At the r2SCAN+rVV10 level, one Ar atom on freestanding graphene with an SW defect (remark: bonds of the sheet break open) shows a vibrational zero-point correction to the saddle-point energy for permeation, measured from the free gas of 0.053 eV.